Calculations on the etch step (*O)2Si(OH)2 + H2O(g) → (*O)Si(OH)3 + *OH (H2O breaking the Si-O back bond; once the site has reacted with 1 H2O) on amorphous SiO2 with a surface concentration of 1.4 free –OH sites/nm² (initial coordination shell of the reacting Si: 4 O at 1.61, 1.63, 1.63 and 1.64 Å, scissile bond 1.61 Å, supercell area 1.45 nm²) with transition-state theory on HSE06-D3(BJ)//r²SCAN+rVV10 (remark: r2SCAN+rVV10 missed its lab check on barriers; one patch of a glass that a learned potential made; one site of one small amorphous model; the surface is metastable, as it has a lower form) yield a log base 10 of the number of barrier crossings per second per open site from the gas at 250 °C and 1 Torr of -8.2, a log base 10 of the number of barrier crossings per second per open site from the gas at 600 °C and 1 Torr of -4.2, a log10 of the elementary-step rate constant in s⁻¹ from the adsorbed state at T = 25 °C of -15.3, a log10 of the elementary-step rate constant in s⁻¹ from the adsorbed state at T = 250 °C of -3.7 and a log10 of the elementary-step rate constant in s⁻¹ from the adsorbed state at T = 600 °C of 2.5.